r²SCAN gives a nearest-neighbor Mg(Hf)–C(O) pair in m-HfO2 (remark: the host may rearrange around C_O–Mg_Hf(+4); C_O–Mg_Hf(+4) may not be converged) a metastable transition level (3+/4+) above Ev of 2.50 eV.